Simulation summary

| Formula | Case | Functional | d$_{min}$(C–B), q = +1 [Å] | d$_{min}$(C–B), q = 0 [Å] |
|---|---|---|---|---|
| cubic boron arsenide | C$_{\mathrm{i}}$ | HSE06 hybrid DFT | 1.42 | 1.52 |